At the HSE06 level, AsTeY (Pnma) shows a calculated least direct gap of 0.59 eV.
At the HSE06 level, β-B2HfO5 shows a calculated least direct gap of 6.42 eV.
According to HSE06, ordered ZnTe0.2Se0.8 (I-4) has a calculated least direct gap of 2.24 eV, a calculated band gap with spin-orbit coupling of 2.05 eV, a density of 5.27 g/cm³ and an energy above competing phases of 11 meV/atom.
According to HSE06, cubic K2LiAlF6 (Fm-3m) has a calculated least direct gap of 10.22 eV.